Si: the Si(001) surface with 1 N, 2 O and 2 H added, structure 2b728a / PBEsol / energy relative to the starting structure -4.00 eV
HfO2: monoclinic HfO2 with 1 Si and 2 H added, and 1 Hf and 1 O removed, in charge state −2, structure c2a1cd / PBEsol / energy relative to the starting structure -2.36 eV